DFT results

| formula | space group | system | expt. | theory | electron affinity (EA) [eV] |
|---|---|---|---|---|---|
| LiH | Fm-3m | (110) surface, 11.4 Å film | - | DFT (r2SCAN) | 0.91 |
| hexagonal-diamond Ge | - | (0001) slab, film thickness: 6.6 Å, termination: H | - | rSCAN | 3.85 |
| 1T-HfS₂ | - | two-dimensional crystal, 1-layer | - | HSE06@PBE | 4.70 |
| Ga₂NAs | No. 156 | (112̄0) slab, thickness t = 5.4 Å | - | RPBE | 4.40 |
| sinoite (Si₂N₂O) | - | (110) slab, thickness t = 9.4 Å | - | PBE+D2 | 3.09 |
| InN | - | (110) film, about 11 Å thick, with Sc for the outermost In | - | DFT-PBEsol | 2.88 |
| Ga₃As₂Sb | No. 119 | (100) slab, thickness t = 6.2 Å | - | hybrid DFT (HSE06) | 4.63 |
| rock-salt MgO | - | (110) slab, thickness t = 13.4 Å | MgO (Fm-3m): electron affinity 0.85 eV | HSE06@PBE | 2.25 |